Simulation summary

[PET-MAD-S 1.6 (machine-learned potential)] tantalum disulfide (TaS2), freestanding sheet, biaxial strain ε_∥ = +0.75%: ΔE vs. the undeformed cell = 1.399 meV atom⁻¹, mean in-plane stress (σ_xx + σ_yy)/2 (negative in compression) = 0.922 N/m
[PET-OMat-S (machine-learned potential)] CdZnS2 (space group Pm), +1.5% biaxial strain in the (001) plane, other dimensions held: ΔE vs. the undeformed cell = 4.312 meV atom⁻¹, mean in-plane stress (negative in compression) = 1.930 GPa